First-principles data

Q: What does PBEsol give for Zr2VFe3 in P63/mmc (remark: without LO-TO splitting)?
A: The highest optical phonon frequency at Γ is 306 cm^-1.

Q: What does PBEsol give for a (110) film of MgLaNiAl (about 8 Å thick (on the ordered crystal's own axes), with Ga for the outermost Al)?
A: The WF is 4.0 eV.

Task: estimate the PBEsol result for the (010) facet of Pb4SSnTe4 in Cm (9.1 Å thin film).
Answer: nearest-neighbor distance averaged over all atoms 2.921 angstrom, distance between the top and bottom atomic planes of the slab 7.190 angstrom and shortest interatomic distance 2.589 angstrom

Task: estimate the PBEsol+SOC result for LaMo2O8Y in I-4m2.
Answer: N(E) within ~0.4 eV of E_F 0.529 states/eV per atom, largest atomic spin magnetic moment 0.716 μB and magnitude of the largest atomic orbital magnetic moment 0.095 μB

Task: estimate the LDA result for Ba2Al3GaSe8 in Pm.
Answer: electron band mass 0.52 mₑ

Task: estimate the r2SCAN result for AlRu4Ti3 in Pmmm.
Answer: N(E) within ~0.4 eV of E_F 0.384 states/eV per atom

Q: What does PBEsol give for a neutral v(O) center in BaIrO6Sc in P312 (27-atom supercell, referenced to the pure elements) (remark: doubtful)?
A: The energy of formation is 1.2 eV.

Task: estimate the HSE06 result for a Si(S) center in germanium disulphide in I-42d (on 1 of 20 sublattice sites).
Answer: substitution energy E_sub 2.6 eV